Calculated properties

SrS (space group Fm-3m), constrained to the BaS lattice
functional: rev-vdW-DF2
me*: 0.47 m_e

Cs2GeCl6 (space group Fm-3m)
functional: HSE06@PBE
calculated minimum vertical band gap: 3.511 eV